Simulation summary

Calculations on the (110) surface of Na4CdOF4 [I4/mmm] with DFT (r2SCAN) yield a surface energy γ of 0.45 J m⁻².
With DFT (r2SCAN), we obtain for a (11-20) slab of VCr2P3 [P6_3/mcm] a surface energy γ of 1.56 J m⁻².
Calculations on the (110) surface of AlPO4 [Pnma] with DFT (r2SCAN) yield a surface energy γ of 0.76 J m⁻².
Calculations on a (010) slab of MgScZrN3 [Cmcm] with DFT (r2SCAN) yield a surface energy γ of 1.23 J m⁻².
With r²SCAN+U, we obtain for a (0001) slab of Mg2FeOsO6 [R3] a surface energy γ of 1.30 J m⁻².
With r²SCAN+U, we obtain for a (210) slab of ramsdellite manganese(IV) oxide (remark: may be polar) a surface energy γ of 1.02 J m⁻².
Calculations on the (-111) surface of Cs8CrO5(N3)3F [P1] (no spin) with r²SCAN+rVV10 (remark: perhaps lowered by a distortion) yield a surface energy γ of 0.25 J m⁻².
With r²SCAN+rVV10, we obtain for a (111) slab of KFeSe2 [C2/c] a surface energy γ of 0.40 J m⁻².
With r²SCAN+rVV10, we obtain for a (111) slab of NaSrP [P4/nmm] a surface energy γ of 0.71 J m⁻².
With DFT (r2SCAN), we obtain for a (411) slab of Ca4MgPdSi2 [I4/mcm] a surface energy γ of 0.89 J m⁻².
With r²SCAN+U, we obtain for a (2-1-16) slab of dimanganese trioxide [R-3] a surface energy γ of 1.04 J m⁻².
With DFT (r2SCAN), we obtain for a (10-14) slab of LaCoSi2 [R-3m] (without spin polarization) a surface energy γ of 1.32 J m⁻².